First-principles data

Calculations on GeBi2Te4 (R3m) with vdW-DF2 (remark: doubtful: it includes the strain energy of another functional's geometry) yield a formation energy per atom of -0.14 eV per atom. As measured, GeBi2Te4 (R-3m) has a formation enthalpy of -114 kJ/mol. Calculations on Ge2SiC (P3m1) with GGA-PBE (remark: doubtful: it includes the strain energy of another functional's geometry) yield a formation energy per atom of 0.48 eV per atom. Calculations on CuZnS2 (P3m1) with r²SCAN (remark: doubtful: it includes the strain energy of another functional's geometry) yield a formation energy per atom of -0.61 eV per atom. With PET-OMAD-S (machine-learned potential), we obtain for PbSi2C2Sn (Cm) a formation energy per atom of 0.40 eV per atom. Calculations on GeSc2Se3S (Imm2) with GGA-PBE yield a formation energy per atom of -1.22 eV per atom. Calculations on Sb4AsPS4 (Cm) with GGA-PBEsol yield a formation energy per atom of -0.18 eV per atom. Calculations on Li2La2In11Ga (Fmm2) with GGA-PBEsol yield a formation energy per atom of -0.32 eV per atom. With r²SCAN, we obtain for Hf2ZrTiWN5 (Imm2) a formation energy per atom of -1.56 eV per atom. Calculations on FeRu (C2/m) with GGA-PBE (remark: doubtful: it includes the strain energy of another functional's geometry) yield a formation energy per atom of 0.12 eV per atom. Calculations on Cd4SSeTe2 (R3m) with GGA-PBEsol yield a formation energy per atom of -0.45 eV per atom. With MACE-MPA-0 (machine-learned potential), we obtain for Hf2ZrTiO8 (Pmm2) a formation energy per atom of -3.45 eV per atom. Calculations on GeSiO4 (P2/c) with GGA-PBEsol (remark: doubtful: it includes the strain energy of another functional's geometry) yield a formation energy per atom of -2.26 eV per atom. Calculations on Zr2SnGeO8 (I-42m) with GGA-PBE yield a formation energy per atom of -2.45 eV per atom. With GGA-PBEsol, we obtain for TiMo3N4 (P63/mmc) a formation energy per atom of -0.92 eV per atom. Calculations on Cu12AlZnBi2 (P-6m2) with SevenNet-l3i5 (machine-learned potential) yield a formation energy per atom of 0.09 eV per atom. Calculations on VIr3 (I4/mmm) with r²SCAN (remark: doubtful: it includes the strain energy of another functional's geometry) yield a formation energy per atom of -0.44 eV per atom. Calculations on ZrTi3N4 (R-3m) with PET-MAD-S 1.6 (machine-learned potential) yield a formation energy per atom of -1.95 eV per atom. With rVV10, we obtain for mackinawite (FeS) (P4/nmm) a formation energy per atom of -0.56 eV per atom. In experiments on FeS (α, P-62c), the formation enthalpy is -100 kJ/mol (298 K). With revPBE, we obtain for V2Al5 (P4/mbm) (remark: doubtful: it includes the strain energy of another functional's geometry) a formation energy per atom of -0.20 eV per atom. With SCAN, we obtain for YNb5VSn6 (Cmm2) (remark: doubtful: it includes the strain energy of another functional's geometry) a formation energy per atom of -0.39 eV per atom. Calculations on ScTaO4 (P-1) with r²SCAN yield a formation energy per atom of -3.49 eV per atom. With PET-MAD-S 1.6 (machine-learned potential), we obtain for TiV2C3 (Immm) a formation energy per atom of -0.74 eV per atom. Calculations on Sc2TiSiO7 (Cm) with SevenNet-0+D3(BJ) (machine-learned potential) yield a formation energy per atom of -3.31 eV per atom. With PBE+D3(BJ), we obtain for InGaS2 (R3m) a formation energy per atom of -0.64 eV per atom. Calculations on CrB4 (Immm) with r2SCAN+rVV10 yield a formation energy per atom of -0.27 eV per atom. With GGA-PBEsol, we obtain for K2WBr3Cl3 (Fmm2) (remark: doubtful: it includes the strain energy of another functional's geometry) a formation energy per atom of -1.25 eV per atom. With PBE+D3(BJ), we obtain for a 2D sheet of WSSe (R3m) (1-layer slab) a formation energy per atom of -0.65 eV per atom. With optB86b-vdW, we obtain for Hf4Se5Te3 (Cm) (remark: doubtful: it includes the strain energy of another functional's geometry) a formation energy per atom of -1.14 eV per atom. With rev-vdW-DF2, we obtain for PbGe3Se4 (I4/mmm) a formation energy per atom of -0.29 eV per atom. Calculations on NaLi3ScNbN4 (Pm) with GGA-PBEsol yield a formation energy per atom of -0.95 eV per atom. With GGA-PBEsol, we obtain for Si4GeC3 (Cm) a formation energy per atom of 0.18 eV per atom. Calculations on matlockite-type BaFI (P4/nmm) with GGA-PBE yield a formation energy per atom of -3.14 eV per atom.